monoclinic HfO2 (P21/c, no. 14), nearest-neighbor V(O)–Y(Hf) pair, O site in a shell of 3 Hf, mean radius 2.08 Å, charge states -1 and -2 with net moments of 0 μB and 1 μB respectively
functional: HSE06 hybrid DFT
remark: the pair isn't bound at some charges; such barriers missed their lab check, and real ones can be far lower
classical electron-capture energy barrier from the crossing of the configuration-coordinate curves, initial charge -1: 0.13 eV

wurtzite AlN, nearest-neighbor H(i)–Zn(Al) pair, μ_tot(q = -1) = 1 μB, μ_tot(q = -2) = 0 μB
functional: r2SCAN meta-GGA
remark: one charge is never the lowest (negative U); the pair isn't bound at some charges; such barriers missed their lab check, and real ones can be far lower
classical electron-capture energy barrier from the crossing of the configuration-coordinate curves, initial charge -1: 0.19 eV
Marcus barrier height for electron trapping at the defect with charge -1: 0.33 eV
Marcus barrier for hole capture in charge state -2: 0.23 eV

ordered Hf0.5Zr0.5O2 (Pc, no. 7), Sc(Hf), μ_tot(q = 0) = 1 μB, μ_tot(q = -1) = 0 μB
functional: r2SCAN meta-GGA
remark: the same atoms are lower as another defect; the host also self-traps holes; from an extrapolated curve; such barriers missed their lab check, and real ones can be far lower
classical activation energy for hole capture at charge -1, from the CC diagram: 0.15 eV
Marcus barrier for hole capture in charge state -1: 0.17 eV

monoclinic ZrO2 (P21/c, no. 14), Be(Zr), net spin moment: 0 μB for charge 0, 1 μB for charge -1, metastable defect configuration for charge 0
functional: DD-r2SCAN
remark: it has rearranged away from the named sites; the same atoms are lower as another defect; a lower electronic state was found; one charge is never the lowest (negative U); the host also self-traps holes; such barriers missed their lab check, and real ones can be far lower
classical activation energy for hole capture at charge -1, from the CC diagram: 0.31 eV

diamond cubic Si (Fd-3m), Au on Si's site next to interstitial Na, net spin 0 μB at charge 0 and 1 μB at charge -1, in a metastable form at charge 0
functional: HSE06 hybrid DFT
remark: the spin is unsure; a lower electronic state was found; the carrier changes its orbital on the way; such barriers missed their lab check, and real ones can be far lower
classical electron-capture energy barrier from the crossing of the configuration-coordinate curves, initial charge 0: 0.38 eV
Marcus barrier height for electron trapping at the defect with charge 0: 0.11 eV

c-In2O3, Te(O), μ_tot(q = +2) = 0 μB, μ_tot(q = +1) = 1 μB
functional: DD-r2SCAN
remark: one charge is never the lowest (negative U); the host also self-traps holes; such barriers missed their lab check, and real ones can be far lower
classical activation energy for hole capture at charge +1, from the CC diagram: 0.49 eV

β-Si3N4 (P63/m, no. 176), nearest-neighbor H(i)–V(N) pair, N site in a shell of 3 Si, mean radius 1.74 Å, charge states -2 and -3 with net moments of 0 μB and 1 μB respectively
functional: HISS
remark: such barriers missed their lab check, and real ones can be far lower
classical electron-capture energy barrier from the crossing of the configuration-coordinate curves, initial charge -2: 0.15 eV
Marcus barrier height for electron trapping at the defect with charge -2: 0.15 eV

zinc-blende InP (F-43m, no. 216), P(In), net spin moment: 1 μB for charge +1, 0 μB for charge 0, metastable defect configuration for charge 0
functional: HISS
remark: from an extrapolated curve; such barriers missed their lab check, and real ones can be far lower
classical electron-capture energy barrier from the crossing of the configuration-coordinate curves, initial charge +1: 0.03 eV

InGaZnO4 (P2/m, no. 10), nearest-neighbor V(Zn)–N(O) pair, ordered cation arrangement, O site bonded to 2 Ga and 2 Zn at 1.99 Å on average, net magnetization 2 μB (q = +1), 1 μB (q = 0)
functional: HISS
remark: one charge is never the lowest (negative U); such barriers missed their lab check, and real ones can be far lower
classical electron-capture energy barrier from the crossing of the configuration-coordinate curves, initial charge +1: 0.03 eV
Marcus barrier height for electron trapping at the defect with charge +1: 0.03 eV
classical activation energy for hole capture at charge 0, from the CC diagram: 0.39 eV
Marcus barrier for hole capture in charge state 0: 0.28 eV

4H-SiC, nearest-neighbor Mg(Si)–Mg(Si) pair, hexagonal and quasi-cubic Si sites, net spin 3 μB at charge -1 and 2 μB at charge -2, metastable configuration at charge -2
functional: HSE06 hybrid DFT
remark: the spin is unsure; the pair isn't bound at some charges; the carrier changes its orbital on the way; from an extrapolated curve; such barriers missed their lab check, and real ones can be far lower
classical electron-capture energy barrier from the crossing of the configuration-coordinate curves, initial charge -1: 1.55 eV

beta-Ga2O3 (C2/m), Sb on Ga's site, on the Ga site with 6 O neighbours at a mean 2.00 Å, net spin 1 μB at charge +1 and 0 μB at charge 0
functional: HISS
remark: one charge is never the lowest (negative U); from an extrapolated curve; such barriers missed their lab check, and real ones can be far lower
classical electron-capture energy barrier from the crossing of the configuration-coordinate curves, initial charge +1: 0.00 eV

rutile SnO2, Au(Sn), μ_tot(q = +1) = 0 μB, μ_tot(q = 0) = 1 μB
functional: DD-r2SCAN
remark: from an extrapolated curve; such barriers missed their lab check, and real ones can be far lower
classical electron-capture energy barrier from the crossing of the configuration-coordinate curves, initial charge +1: 0.04 eV

rutile GeO2 (P42/mnm), vacancy of Ge, net spin 1 μB at charge -3 and 0 μB at charge -4
functional: DD-r2SCAN
remark: the carrier changes its orbital on the way; from an extrapolated curve; such barriers missed their lab check, and real ones can be far lower
classical activation energy for hole capture at charge -4, from the CC diagram: 0.33 eV

alpha-Al2O3, As(O), μ_tot(q = +1) = 0 μB, μ_tot(q = 0) = 1 μB
functional: DD-r2SCAN
remark: a lower electronic state was found; one vibration describes it poorly; such barriers missed their lab check, and real ones can be far lower
classical electron-capture energy barrier from the crossing of the configuration-coordinate curves, initial charge +1: 1.45 eV
Marcus barrier height for electron trapping at the defect with charge +1: 1.05 eV

alpha-quartz SiO2 (P3221, no. 154), nearest-neighbor Ge(Si)–C(Si) pair, μ_tot(q = 0) = 0 μB, μ_tot(q = -1) = 1 μB
functional: DD-r2SCAN
remark: one charge is never the lowest (negative U); one vibration describes it poorly; from an extrapolated curve; such barriers missed their lab check, and real ones can be far lower
classical electron-capture energy barrier from the crossing of the configuration-coordinate curves, initial charge 0: 0.13 eV
Marcus barrier height for electron trapping at the defect with charge 0: 0.09 eV

wurtzite ZnO, Pt(Zn), net spin moment: 0 μB for charge 0, 1 μB for charge -1, metastable defect configuration for charge 0
functional: HSE06 hybrid DFT
remark: such barriers missed their lab check, and real ones can be far lower
classical electron-capture energy barrier from the crossing of the configuration-coordinate curves, initial charge 0: 0.11 eV
classical activation energy for hole capture at charge -1, from the CC diagram: 0.96 eV